Simulation summary

C5FeO5 (C2/c), under 1 GPa | rVV10 (remark: doubtful) | hole effective mass (harmonic mean over directions): 5.385 mₑ
GaSc2F9 (P-3m1), uniaxial strain ∥ [0001]: -3.6%, transverse dimensions constant | GLLB-SC (remark: doubtful) | hole effective mass (harmonic mean over directions): 2.240 mₑ
ZnCd3S2Te2 (Pmm2) | r2SCAN | hole effective mass (harmonic mean over directions): 0.268 mₑ
C4H10F4PbS2 (P21/c) | vdW-DF3-opt1 (remark: doubtful) | hole effective mass (harmonic mean over directions): 8.395 mₑ
Na2TlNbO4 (I-42m), -1% biaxial strain in the (110) plane | mBJ | hole effective mass (harmonic mean over directions): 2.161 mₑ
CH3N3O2S (P-1), +2% uniaxial strain along [001] | rVV10 (remark: doubtful) | hole effective mass (harmonic mean over directions): 4.722 mₑ
Cs3TaO4 (Imm2) | LDA+U (remark: doubtful) | hole effective mass (harmonic mean over directions): 4.648 mₑ
C14H10B2Cl4O4 (P-1) | rVV10 (remark: doubtful) | hole effective mass (harmonic mean over directions): 3.280 mₑ
La3NbO7 (Pnma) | PBEsol | hole effective mass (harmonic mean over directions): 2.625 mₑ
Na2NiO2 (Immm), -1% biaxial strain in the (100) plane | mBJ (remark: doubtful) | hole effective mass (harmonic mean over directions): 4.375 mₑ
HgZnRb2F6 (Fm-3m) | WC (remark: doubtful) | hole effective mass (harmonic mean over directions): 0.939 mₑ
C18H12P4 (P-1), at 1 GPa | rev-vdW-DF2 | hole effective mass (harmonic mean over directions): 1.049 mₑ
ScY3O6 (R-3) | LAK (remark: doubtful) | hole effective mass (harmonic mean over directions): 1.600 mₑ
C6H4ClN3 (P-1), under 0.5 GPa | PBEsol+D3(BJ) (remark: doubtful) | hole effective mass (harmonic mean over directions): 4.292 mₑ
Mg2Ge2P3As (C2) | PBEsol | hole effective mass (harmonic mean over directions): 0.241 mₑ | G_VRH: 28.78 GPa | Young's modulus (Voigt–Reuss–Hill average): 75.28 GPa | νH: 0.308 | aggregate compressional wave velocity VP: 5.581 km/s
C12H12Cl4N2Pd (P-1) | PBEsol (remark: doubtful) | hole effective mass (harmonic mean over directions): 2.564 mₑ